First-principles data

orthorhombic NaCd2Cl5 (Cmcm, #63)
functional: r2SCAN+rVV10
⟨V_Bader⟩(Na): 9.2 Å3
⟨V_Bader⟩(Cd): 16.2 Å3
⟨V_Bader⟩(Cl): 31.5 Å3

Sc4AsP2S (P2/m)
functional: r2SCAN
bulk resistivity times mean free path along the axis where the product is largest: 22.7 ×10⁻¹⁶ Ω m²

orthorhombic Sc8RhSn2 (Immm, #71), 119Sn Mössbauer effect
functional: r2SCAN
Sn isomer shift δ (vs. CaSnO3 or SnO2): 1.55 mm/s
nuclear quadrupole splitting of Sn: 0.32 mm/s
principal EFG component V_zz at the Sn site: -3.70 ×10²¹ V/m²
asymmetry parameter of the electric field gradient at Sn: 0.57

orthorhombic NiIr5 (Cmmm, #65)
functional: r2SCAN
interband ε_2 at 3 eV: 18
interband ε_2 at 5 eV: 6.5

rhombohedral Tl2PbHgBr6 (R3, #146)
functional: r2SCAN+rVV10
5d orbital population per Hg atom (occupied states): 10
centroid of the occupied Hg 5d PDOS (E_VBM = 0): -6.00 eV
4p orbital population per Br atom (occupied states): 5.4
centroid of the occupied Br 4p PDOS (E_VBM = 0): -1.79 eV

CaSn2O3 (Pnma)
functional: r2SCAN+rVV10
5s orbital population per Sn atom (occupied states): 1.5
centroid of the occupied Sn 5s PDOS (E_VBM = 0): -4.60 eV
5p orbital population per Sn atom (occupied states): 1.4
centroid of the occupied Sn 5p PDOS (E_VBM = 0): -3.05 eV
2p orbital population per O atom (occupied states): 5.1
centroid of the occupied O 2p PDOS (E_VBM = 0): -3.20 eV

tetragonal Ti2GeO6 (P4_2/mnm, #136)
functional: r2SCAN
m_e* (DOS): 1.7 m_e
300 K effective density of conduction-band states N_C: 5.8e+19 cm^-3
energy separation to the next conduction band: 0.70 eV
m_h*: 1.8 m_e
valence-band density-of-states effective mass: 1.8 m_e
effective density of states for holes at T = 300 K: 6.2e+19 cm^-3

tetragonal La4Mn3Sb8 (I-42m, #121)
functional: r2SCAN+rVV10
La 5d partial density of states at the Fermi level per eV per La atom: 0.45
La 4f partial density of states at the Fermi level per eV per La atom: 0.050
Mn 3d partial density of states at the Fermi level per eV per Mn atom: 0.33
Sb 5s partial density of states at the Fermi level per eV per Sb atom: 0.017
Sb 5p partial density of states at the Fermi level per eV per Sb atom: 0.11